Calculated properties

Crystal  Case  Theory  Remark  log10 of the equilibrium site occupancy (fraction of sites) by the intact molecule at 250 °C, neglecting reactions
bare amorphous HfO2  tetrakis(tert-butoxo)hafnium adsorbed, 1.19 nm² cell, gas at 10 Pa  transition-state theory on r²SCAN+rVV10  crowded by its periodic images; one patch of a glass that a learned potential made  0.0